Task: estimate the r2SCAN result for V_O + N near the interface of amorphous Al2O3 on beta-Ga2O3(-201) (z = 0.7 Å into amorphous Al2O3, with z = 0 at interface 2) (remark: one site in one model; the glass itself may hold the carrier; the same calculation in HSE06 missed its lab check).
Answer: (+1/0) defect level above E_V of β-Ga2O3 0.87 eV

Task: estimate the HISS result for a near-interfacial V_O center in the SiO2 (amorphous)/β-Ga2O3(-201) stack (site with 2 Ga and 1 Si neighbors in amorphous SiO2, 0.4 Å away from interface 2) (remark: one site in one model; the same calculation in HSE06 missed its lab check).
Answer: (+2/+1) defect level above E_V of β-Ga2O3 4.20 eV and (+1/0) defect level above E_V of β-Ga2O3 4.49 eV